At the r²SCAN+rVV10 level, MnSb4Se7 (space group C2/m) shows a b-axis hole effective mass of 0.58 m_e, a valence-band hole effective mass at an angle of 5° to the reciprocal axis c* of 0.73 m_e and a hole effective mass mh* at 5° from [100] of 1.2 m_e.